We ran HSE06 on CrAl₃O₆ (chromium aluminum oxide) (space group R3) and found that its magnetic moment is 0.3 μB per atom. When EuSrTi₂O₆ (europium strontium titanium oxide) (space group I4̄2m) is calculated with PBEsol, the magnetic moment is 0.7 μB per atom. When a nanosheet of CeLaTe₆ (cerium lanthanum telluride) (ε_biax = +0.5% in plane) is calculated with r²SCAN (remark: doubtful), the magnetic moment is 0.1 μB per atom. When CoNi₂ intermetallic (space group P3̄m1) (+4.5% [11̄00]/[0001] shear strain) is calculated with PBEsol, the magnetic moment is 1.0 μB per atom.